Computed values

| Crystal | Space group | System | Method | Remark | Result |
|---|---|---|---|---|---|
| monoclinic HfO2 | P21/c | Zr on Hf's site next to interstitial H, charge 0, spin 1/2, about C1 symmetry, nucleus: Hf with 7 O at 2.05 to 2.25 Å, 3.34 Å from the atom with the most spin | PBEsol on HSE06 geometries | hardly checked against measurements for such a metal; this charge is never the stable one; the isotropic part lacks core polarization | isotropic ¹⁷⁷Hf hyperfine coupling a 13.8 MHz; axial ¹⁷⁷Hf hyperfine coupling b (A∥ = a + 2b) -0.85 MHz |
| clean Cu(100) + 1.0 Cl/nm² | - | recoil ejection of CuCl from the surface, CuCl kicked as a unit along the outward surface normal, shared ligands included, bound by 8 Cu-Cu and 3 Cl-Cu bonds, Cu 1.67 Å below the topmost atom, 1.01 nm² supercell, T = 0 K, one 5.193 eV recoil trajectory | r2SCAN molecular dynamics | - | greatest force pulling the CuCl back 2.07 eV/Å; rise of the CuCl at the greatest force 0.690 Å; angle of its flight from the normal (as the CuCl comes clear) 12 degrees; kinetic energy of its lateral motion (as the CuCl comes clear) 0.01 eV; kinetic energy of its rotation and vibration (as the CuCl comes clear) 0.32 eV; kinetic energy of the slab (as the CuCl comes clear) 0.17 eV |
| GaAl3P4 | P-43m | Pd on Al's site, an ordered alloy, in the growth that favours it most, with chemical potentials relative to the elements of -0.74 eV for Pd and -1.12 eV for Al | r2SCAN with HSE06 band edges | not checked against measurements | formation energy with Fermi level at valence band top (charge +2) 1.76 eV; formation energy with Fermi level at valence band top (charge +1) 1.88 eV; formation energy with Fermi level at valence band top (charge 0) 2.45 eV; formation energy with Fermi level at valence band top (charge -1) 3.64 eV; formation energy with Fermi level at valence band top (charge -2) 5.58 eV; formation energy with Fermi level in mid gap 2.45 eV |
| adsorbate-free Ir(111) | - | band of the bend of CH bonded to two C and Pt (mixed with the bend of CH bonded to two C and Ir; C-C stretch of CH bonded to two C and Pt; the 2nd highest in wavenumber of 4 such; one mode per cell) at the reacting site after the step Pt(MeCp)Me3 → Pt(MeCp)Me2* + Me*, supercell cross-section 1.0 nm² | PBEsol | such values missed their lab check in r2SCAN+rVV10; other bonds also changed, which the equation doesn't show; the product may have lower forms | harmonic wavenumber 1033 cm-1 |